{"formula": "a-InGaZnO₄ at a low density of 5.24 g/cm³", "case": "Ga atom (bonded to 4 O; 3.88 Å from the defect) at an O vacancy holding one H (charge +1; as H on metal; the missing O was bonded to 2 In, 1 Ga and 1 Zn; nearest metals Ga at 1.8 Å, Zn at 2.0 Å, In at 2.5 Å, In at 3.1 Å and In at 3.7 Å)", "xc": "LAK on r2SCAN geometries", "remark": "such values missed their lab check; a learned potential made the glass", "quadrupole coupling C_Q of ⁷¹Ga [MHz]": 25.3}
{"formula": "cubic IrAl", "sg": "Pm3̄m, No. 221", "case": "free-standing 2.33 nm thick (110) film, 11 ML thick", "xc": "RPBE on rescaled r2SCAN geometries", "density of states at the Fermi level [states/(eV atom)]": 0.251}
{"formula": "a-GaZnO (Ga:Zn = 1:1)", "case": "O atom (bonded to 1 Ga and 2 Zn; 2.69 Å from the defect) at an O vacancy holding one H (charge -1; as H on metal; the missing O was bonded to 2 Ga and 2 Zn; nearest metals Ga at 1.3 Å, Zn at 1.8 Å, Zn at 2.1 Å, Zn at 3.2 Å and Zn at 3.4 Å)", "xc": "LAK on r2SCAN geometries", "remark": "such values missed their lab check; a learned potential made the glass; metals trap two of the electrons, and in HSE06 such forms are almost never as stable as charge +1", "quadrupole coupling C_Q of ¹⁷O [MHz]": 4.44}
{"formula": "IrCl(CO)* on Ir(111)", "xc": "optB88-vdW//rev-vdW-DF2", "remark": "the same calculation in rev-vdW-DF2 missed its lab check", "formation energy (against Ir(s), CH4(g), H2O(g), HCl(g) and H2(g)) [eV]": 0.71}
{"formula": "amorphous HfO2 with 6.7 OH per nm², after replacing 6.7 OH per nm² by F", "case": "1.20 nm² cell", "xc": "r2SCAN+rVV10", "remark": "a rebuilt layer, which a real surface needn't reach; one patch of a glass that a learned potential made", "number of broken back bonds in the cell": 2}
{"formula": "wurtzite ZnO with Be on 33.3% of the cation sites", "case": "stress-free, one quasi-random Zn32Be16O48 cell, single domain", "xc": "r2SCAN meta-GGA", "remark": "not checked against measurements", "elastic constant C11 [GPa]": 249, "elastic constant C12 [GPa]": 126, "elastic constant C13 [GPa]": 112, "elastic constant C33 [GPa]": 249, "elastic constant C44 [GPa]": 57}
{"formula": "the gas-phase ion-pair formation e⁻ + GeMe3(Me-amd) → GeMe2(Me-amd)⁺ + CH3⁻ + e⁻", "case": "Me-amd: N,N'-dimethylacetamidinato", "xc": "B2GP-PLYP-D3(BJ)//ωB97X-D3(BJ)", "remark": "not checked against measurements", "thermochemical threshold energy at 0 K [eV]": 7.65}
{"formula": "bare Si(100) with tilted surface dimers in a p(2×2) arrangement", "case": "etch step NF3(g) → F (on 1 Si) + NF2 (on 1 Si) (NF3 breaking its N-F bond), cell area 1.18 nm²", "xc": "rev-vdW-DF2//r2SCAN+rVV10", "remark": "not checked against measurements", "activation barrier (from the adsorbed state) [eV]": 0.01, "transition-state energy (relative to the separated reactants) [eV]": -0.19, "reverse barrier [eV]": 4.28, "overall barrier (largest rise from any state to a later one) [eV]": 0.01}
{"formula": "amorphous Si2N2O", "case": "one Ar atom", "xc": "r2SCAN on r2SCAN+rVV10 geometries", "remark": "not checked against measurements; a learned potential made the glass; in some cells counted from a lower form of the glass", "solution energy at the lowest site (from the free gas, negative if bound, median over 5 cells) [eV]": 0.57}
{"formula": "amorphous mixed oxide of indium, gallium and zinc in the atomic proportions 2:1:2", "case": "Zn atom (bonded to 4 O; 3.02 Å from the defect) at an O vacancy holding two H (charge 0; as two H on metals; the missing O was bonded to 2 In and 2 Zn; nearest metals In at 2.2 Å, In at 2.2 Å, Zn at 2.6 Å, Zn at 3.1 Å and In at 3.7 Å)", "xc": "r2SCAN meta-GGA", "remark": "not checked against measurements; a learned potential made the glass; with the core hole its sign may differ", "initial-state Zn 1s binding-energy shift (relative to its element's mean in the defect-free film) [eV]": -0.23, "initial-state Zn 1s binding-energy shift (relative to the same atom without the defect) [eV]": 0.23}
{"formula": "N dangling bond with three Ga back bonds close to the interface of Al₂O₃ on (0001) Al₀.₂₅Ga₀.₇₅N", "case": "1.0 Å into the Al0.25Ga0.75N from interface 2, the N face, (000-1), of Al0.25Ga0.75N against Al2O3, total charge 0, reaction: N-H + H′2 → N-H′ + HH′", "xc": "HSE06 hybrid DFT", "remark": "one path at one site in one model; not checked against measurements", "energy of the initial state relative to the neutral passivated site alone and H2 in the gas [eV]": 0.92, "energy of the final state relative to the neutral passivated site alone and H2 in the gas [eV]": 0.92}
{"formula": "H₂S/RuAl(110) adsorption system with a bare substrate", "case": "intact molecule, surface coverage 1.00 nm^-2", "xc": "RPBE", "remark": "the same calculation in r2SCAN+rVV10 missed its lab check; at best metastable, as a reacted form is lower in r2SCAN+rVV10", "adsorption energy (negative if bound) [eV]": -0.57}